Compound, Space group, Theory, E_f (RPA) [eV atom⁻¹]
hexagonal IrAl3, P6_3/mmc, the RPA on formation and cohesion (on PBEsol's orbitals), -0.69